Compound  Space group  Method  Result
BaMg2Ag4Zn  R-3m  r2SCAN meta-GGA  EFG Vzz (Ba) -7.15 ×10²¹ V/m²; Ba quadrupolar asymmetry parameter ηQ 0.00; Ba quadrupolar coupling constant CQ (absolute value) 40.8 MHz; position of the highest-frequency peak in the barium NQR spectrum 20.4 MHz; EFG Vzz (Mg) 1.18 ×10²¹ V/m²; Mg quadrupolar asymmetry parameter ηQ 0.00
Y2GeS5  P21/c  r2SCAN meta-GGA  EFG Vzz (Ge) 6.59 ×10²¹ V/m²; Ge quadrupolar asymmetry parameter ηQ 0.98; Ge quadrupolar coupling constant CQ (absolute value) 31.2 MHz; position of the highest-frequency peak in the germanium NQR spectrum 4.78 MHz
BaInF5  C2/c  r2SCAN meta-GGA  EFG Vzz (Ba) 4.70 ×10²¹ V/m²; Ba quadrupolar asymmetry parameter ηQ 0.67; Ba quadrupolar coupling constant CQ (absolute value) 26.8 MHz; position of the highest-frequency peak in the barium NQR spectrum 14.4 MHz; EFG Vzz (In) 11.6 ×10²¹ V/m²; In quadrupolar asymmetry parameter ηQ 0.85
KCd4SbP2  R-3m  r2SCAN+rVV10  EFG Vzz (K) -0.70 ×10²¹ V/m²; K quadrupolar asymmetry parameter ηQ 0.00; K quadrupolar coupling constant CQ (absolute value) 1.03 MHz; position of the highest-frequency peak in the potassium NQR spectrum 0.514 MHz; EFG Vzz (Sb) 4.80 ×10²¹ V/m²; Sb quadrupolar asymmetry parameter ηQ 0.00
WCl4  P-1  r2SCAN+U+rVV10  EFG Vzz (W) 32.0 ×10²¹ V/m²; W quadrupolar asymmetry parameter ηQ 0.71
MgNiRh4Al2  P4/mmm  r2SCAN meta-GGA  EFG Vzz (Mg) -0.07 ×10²¹ V/m²; Mg quadrupolar asymmetry parameter ηQ 0.00; Mg quadrupolar coupling constant CQ (absolute value) 0.359 MHz; position of the highest-frequency peak in the magnesium NQR spectrum 0.108 MHz; EFG Vzz (Ni) 1.45 ×10²¹ V/m²; Ni quadrupolar asymmetry parameter ηQ 0.00
TlMnPuBr6  P-31c  r2SCAN+U  EFG Vzz (Tl) -2.06 ×10²¹ V/m²; Tl quadrupolar asymmetry parameter ηQ 0.32; EFG Vzz (Mn) -0.27 ×10²¹ V/m²; Mn quadrupolar asymmetry parameter ηQ 0.57; Mn quadrupolar coupling constant CQ (absolute value) 2.12 MHz; position of the highest-frequency peak in the manganese NQR spectrum 0.602 MHz
MgGa2VO6  P1  r2SCAN+U  EFG Vzz (Mg) 0.97 ×10²¹ V/m²; Mg quadrupolar asymmetry parameter ηQ 0.53; Mg quadrupolar coupling constant CQ (absolute value) 4.65 MHz; position of the highest-frequency peak in the magnesium NQR spectrum 1.33 MHz; EFG Vzz (V) 6.23 ×10²¹ V/m²; V quadrupolar asymmetry parameter ηQ 0.18
C10H8Cl4CuN2  P-1  r2SCAN+rVV10  EFG Vzz (Cu) -8.88 ×10²¹ V/m²; Cu quadrupolar asymmetry parameter ηQ 0.08; Cu quadrupolar coupling constant CQ (absolute value) 47.3 MHz; position of the highest-frequency peak in the copper NQR spectrum 23.7 MHz
Ti4Ge2CN  P-3m1  r2SCAN meta-GGA  EFG Vzz (Ge) -20.4 ×10²¹ V/m²; Ge quadrupolar asymmetry parameter ηQ 0.00; Ge quadrupolar coupling constant CQ (absolute value) 96.6 MHz; position of the highest-frequency peak in the germanium NQR spectrum 16.1 MHz; EFG Vzz (C) 0.17 ×10²¹ V/m²; C quadrupolar asymmetry parameter ηQ 0.00
YScRhPt  P4mm  r2SCAN meta-GGA  EFG Vzz (Y) -3.38 ×10²¹ V/m²; Y quadrupolar asymmetry parameter ηQ 0.00; EFG Vzz (Sc) 0.33 ×10²¹ V/m²; Sc quadrupolar asymmetry parameter ηQ 0.00; Sc quadrupolar coupling constant CQ (absolute value) 1.78 MHz; position of the highest-frequency peak in the scandium NQR spectrum 0.381 MHz
Ba4Bi5As2  P2/m  r2SCAN+rVV10  EFG Vzz (As) -22.9 ×10²¹ V/m²; As quadrupolar asymmetry parameter ηQ 0.51; As quadrupolar coupling constant CQ (absolute value) 172 MHz; position of the highest-frequency peak in the arsenic NQR spectrum 89.6 MHz